{"compound": "tetragonal RuCoTiSi6", "space_group": "I4mm, No. 107", "method": "PET-OMat-S (machine-learned potential)", "lowest optical phonon at the zone centre (negative if imaginary) [cm⁻¹]": 133.1}
{"compound": "2H-WSe2", "system": "at 1.5 GPa", "method": "GFN1-xTB (tight binding)", "lowest optical phonon at the zone centre (negative if imaginary) [cm⁻¹]": 27.04}
{"compound": "4H-Ge", "space_group": "P63/mmc", "system": "+1.12% shear strain between [1-100] and [0001]", "method": "LDA", "lowest optical phonon at the zone centre (negative if imaginary) [cm⁻¹]": 49.91}
{"compound": "cubic PtPdSi", "space_group": "F-43m, No. 216", "method": "SevenNet-0 (machine-learned potential)", "lowest optical phonon at the zone centre (negative if imaginary) [cm⁻¹]": 149.6}
{"compound": "cubic TiSiO4", "space_group": "F-43m, No. 216", "method": "PBE", "lowest optical phonon at the zone centre (negative if imaginary) [cm⁻¹]": 22.75, "mean electronic relative permittivity": 2.600}
{"compound": "orthorhombic InGaPSb", "space_group": "Pmm2, No. 25", "method": "PBE+D3+SOC", "lowest optical phonon at the zone centre (negative if imaginary) [cm⁻¹]": 54.96}
{"compound": "HfPN3", "space_group": "Amm2", "method": "PET-MAD-S 1.6 (machine-learned potential)", "lowest optical phonon at the zone centre (negative if imaginary) [cm⁻¹]": -41.43}
{"compound": "layered hexagonal ScN", "method": "PET-MAD-S 1.6+D3(BJ) (machine-learned potential)", "lowest optical phonon at the zone centre (negative if imaginary) [cm⁻¹]": 273.9}